Simulation summary

r2SCAN with HSE06 band edges gives a lanthanum-on-gallium substitution in GaN (gallium nitride) (in the growth that favours it most) a midgap formation energy of 2.49 eV.